Calculated properties

Ga2Al4AsPSb4 in P3m1 (under biaxial strain of -2.4% in the (0001) plane) was studied in DFT (PBE), where its cell volume per atom equals 26.4 Å^3/atom. Within MACE-MPA-0 (machine-learned potential), CuSe in P63/mmc (started as NiAs type) is found to have a cell volume per atom of 17.2 Å^3/atom.